First-principles data

compound; symmetry; system; theory; remark; result
ordered Hf0.5Zr0.5O2; #7; Y replacing Zr, net spin 2 μB at charge +1 and 1 μB at charge 0; r2SCAN meta-GGA; "the same atoms are lower as another defect; one charge would lose its carrier to a band; such energies were too low in their lab check"; vertical emission energy if radiative (electron capture at charge +1) 3.80 eV
β-Si3N4; -; Mg–Ti defect pair (Mg_Si–Ti_Si), net spin 1 μB at charge +1 and 0 μB at charge 0; r2SCAN meta-GGA; "the spin is unsure; one charge would lose its carrier to a band; depends on the cell's size; such energies were too low in their lab check"; "vertical emission energy if radiative (electron capture at charge +1) 4.82 eV; vertical photoionization energy (hole release from charge +1) 0.16 eV"
rutile TiO2; -; Ru replacing Ti, net spin 2 μB at charge 0 and 1 μB at charge -1; HSE06 hybrid DFT; "depends on the cell's size; the host also self-traps holes; such energies were too low in their lab check"; "vertical emission energy if radiative (hole capture at charge -1) 1.43 eV; vertical photoionization energy (hole release from charge 0) 2.86 eV"
cubic diamond (C); -; substitutional Tc atom, net spin 2 μB at charge +1 and 1 μB at charge 0; HSE06 hybrid DFT; such energies were too low in their lab check; "vertical emission energy if radiative (electron capture at charge +1) 4.05 eV; vertical photoionization energy (electron release from charge 0) 4.13 eV; vertical emission energy if radiative (hole capture at charge 0) 1.17 eV; vertical photoionization energy (hole release from charge +1) 1.25 eV"
hexagonal GeO2; -; Al replacing Ge, net spin 2 μB at charge +1 and 1 μB at charge 0, in a metastable form at charge +1; HSE06 hybrid DFT; such energies were too low in their lab check; "vertical emission energy if radiative (electron capture at charge +1) 3.99 eV; vertical photoionization energy (hole release from charge +1) 1.60 eV"
diamond cubic Si; #227; As–Cl defect pair (As_Si–Cl_i), net spin 0 μB at charge +2 and 1 μB at charge +1; HISS; "one charge is never the lowest (negative U); the pair isn't bound at some charges; such values missed their lab check"; "vertical emission energy if radiative (electron capture at charge +2) 0.39 eV; vertical photoionization energy (electron release from charge +1) 0.90 eV; vertical emission energy if radiative (hole capture at charge +1) 0.52 eV; vertical photoionization energy (hole release from charge +2) 1.04 eV"
β-Ga2O3; C2/m; Fe on Ga's site next to interstitial H, on the Ga site with 6 O neighbours at a mean 2.00 Å, net spin 4 μB at charge +2 and 5 μB at charge +1; HISS; "the pair isn't bound at some charges; such values missed their lab check"; vertical emission energy if radiative (electron capture at charge +2) 3.60 eV
c-In2O3; -; As replacing O, net spin 1 μB at charge +4 and 0 μB at charge +3; DD-r2SCAN; "it has rearranged away from the named sites; one charge is never the lowest (negative U); the host also self-traps holes; such values missed their lab check"; "vertical emission energy if radiative (hole capture at charge +3) 0.93 eV; vertical photoionization energy (hole release from charge +4) 2.98 eV"
monoclinic HfO2; P21/c; Ca on Hf's site next to interstitial H, net spin 1 μB at charge -2 and 0 μB at charge -3, in a metastable form at charge -2; HSE06 hybrid DFT; "one charge is never the lowest (negative U); the pair isn't bound at some charges; such energies were too low in their lab check"; "vertical emission energy if radiative (electron capture at charge -2) 0.46 eV; vertical photoionization energy (electron release from charge -3) 4.39 eV"
hexagonal La2O3; -; Ni replacing La, net spin 2 μB at charge -1 and 1 μB at charge -2, in a metastable form at charge -1; r2SCAN meta-GGA; "it has rearranged away from the named sites; such energies were too low in their lab check"; "vertical emission energy if radiative (electron capture at charge -1) 0.65 eV; vertical photoionization energy (electron release from charge -2) 2.77 eV"
4H-SiC; -; S–vacancy defect pair (S_C–Va_C), on the hexagonal site of C and the quasi-cubic site of C, net spin 1 μB at charge +3 and 0 μB at charge +2; DD-r2SCAN; "the pair isn't bound at some charges; such values missed their lab check"; "vertical emission energy if radiative (electron capture at charge +3) 2.13 eV; vertical photoionization energy (electron release from charge +2) 3.32 eV; vertical emission energy if radiative (hole capture at charge +2) 0.18 eV; vertical photoionization energy (hole release from charge +3) 1.37 eV"
tetragonal TiSrO3; -; vanadium replacing Ti, net spin 0 μB at charge +1 and 1 μB at charge 0; HSE06 hybrid DFT; "depends on the cell's size; may include a distortion of the host itself; such energies were too low in their lab check"; "vertical emission energy if radiative (electron capture at charge +1) 0.23 eV; vertical photoionization energy (electron release from charge 0) 2.55 eV; vertical emission energy if radiative (hole capture at charge 0) 0.80 eV; vertical photoionization energy (hole release from charge +1) 3.13 eV"
alpha-Al2O3; #167; Re replacing Al, net spin 0 μB at charge +4 and 1 μB at charge +3; r2SCAN meta-GGA; "an unsure charge correction; such energies were too low in their lab check"; "vertical emission energy if radiative (electron capture at charge +4) 6.15 eV; vertical photoionization energy (hole release from charge +4) 1.00 eV"
wurtzite GaN; #186; B–Li defect pair (B_Ga–Li_Ga), net spin 1 μB at charge +1 and 0 μB at charge 0, in a metastable form at charge 0; HSE06 hybrid DFT; "the same atoms are lower as another defect; such energies were too low in their lab check"; "vertical emission energy if radiative (electron capture at charge +1) 0.57 eV; vertical photoionization energy (electron release from charge 0) 2.91 eV; vertical emission energy if radiative (hole capture at charge 0) 0.30 eV; vertical photoionization energy (hole release from charge +1) 2.65 eV"
zinc-blende GaAs; F-43m; C on As's site next to a vacancy of As, net spin 0 μB at charge +2 and 1 μB at charge +1; HISS; "one charge is never the lowest (negative U); such values missed their lab check"; "vertical emission energy if radiative (electron capture at charge +2) 0.72 eV; vertical photoionization energy (electron release from charge +1) 1.64 eV; vertical emission energy if radiative (hole capture at charge +1) 0.08 eV; vertical photoionization energy (hole release from charge +2) 1.00 eV"
wurtzite AlN; -; K replacing Al, net spin 0 μB at charge 0 and 1 μB at charge -1; HSE06 hybrid DFT; "the spin is unsure; may be a broken-symmetry spin state; such energies were too low in their lab check"; "vertical emission energy if radiative (electron capture at charge 0) 3.17 eV; vertical photoionization energy (electron release from charge -1) 4.71 eV; vertical emission energy if radiative (hole capture at charge -1) 0.88 eV; vertical photoionization energy (hole release from charge 0) 2.43 eV"
hafnon (HfSiO4); -; Co replacing Hf, net spin 6 μB at charge +1 and 5 μB at charge 0; r2SCAN meta-GGA; "the same atoms are lower as another defect; the spin is unsure; one charge would lose its carrier to a band; depends on the cell's size; such energies were too low in their lab check"; "vertical emission energy if radiative (electron capture at charge +1) 5.79 eV; vertical photoionization energy (hole release from charge +1) 0.20 eV"
zinc-blende GaP; #216; Re replacing Ga, net spin 1 μB at charge +1 and 0 μB at charge 0; r2SCAN meta-GGA; such energies were too low in their lab check; "vertical emission energy if radiative (electron capture at charge +1) 1.59 eV; vertical photoionization energy (electron release from charge 0) 1.75 eV; vertical emission energy if radiative (hole capture at charge 0) 0.10 eV; vertical photoionization energy (hole release from charge +1) 0.26 eV"
ZnGaInO4; #10; Al–Li defect pair (Al_Ga–Li_Zn), with its cations ordered, net spin 1 μB at charge 0 and 0 μB at charge -1; HISS; "the pair isn't bound at some charges; such values missed their lab check"; "vertical emission energy if radiative (electron capture at charge 0) 1.58 eV; vertical photoionization energy (hole release from charge 0) 2.47 eV"
m-ZrO2; -; Ag replacing Zr, net spin 1 μB at charge -2 and 0 μB at charge -3; r2SCAN meta-GGA; "the host also self-traps holes; such energies were too low in their lab check"; "vertical emission energy if radiative (hole capture at charge -3) 1.28 eV; vertical photoionization energy (hole release from charge -2) 3.30 eV"
rock-salt MgO; -; Li replacing Mg, net spin 1 μB at charge 0 and 0 μB at charge -1; DD-r2SCAN; such values missed their lab check; "vertical emission energy if radiative (electron capture at charge 0) 5.65 eV; vertical photoionization energy (hole release from charge 0) 2.97 eV"
rutile SnO2; -; Co replacing Sn, net spin 1 μB at charge 0 and 2 μB at charge -1, in a metastable form at charge -1; HSE06 hybrid DFT; "a lower electronic state was found; such energies were too low in their lab check"; "vertical emission energy if radiative (electron capture at charge 0) 0.36 eV; vertical photoionization energy (electron release from charge -1) 2.18 eV; vertical emission energy if radiative (hole capture at charge -1) 0.68 eV; vertical photoionization energy (hole release from charge 0) 2.50 eV"
α-quartz SiO2; P3221; F on O's site next to Mg on Si's site, net spin 1 μB at charge 0 and 0 μB at charge -1; DD-r2SCAN; such values missed their lab check; "vertical emission energy if radiative (electron capture at charge 0) 5.17 eV; vertical photoionization energy (electron release from charge -1) 8.41 eV; vertical emission energy if radiative (hole capture at charge -1) 2.17 eV; vertical photoionization energy (hole release from charge 0) 5.41 eV"
wurtzite ZnO; P63mc; P on O's site, net spin 1 μB at charge +2 and 0 μB at charge +1; r2SCAN meta-GGA; "one charge is never the lowest (negative U); the spin is unsure; such energies were too low in their lab check"; "vertical emission energy if radiative (electron capture at charge +2) 0.22 eV; vertical photoionization energy (hole release from charge +2) 1.04 eV"